Calculated properties

Crystal  System  Functional  Remark  Upper end of the adsorbate's harmonic vibrational spectrum [cm⁻¹]
Al(CH3)2 on γ-TiAl(110), Al-terminated, precovered with Ti (19.0 nm⁻²)  in-plane cell area 1.37 nm²  rev-vdW-DF2  the surface itself rearranges; the layer rearranges into a lower form than its reference; an adsorbed state may be short-lived  2965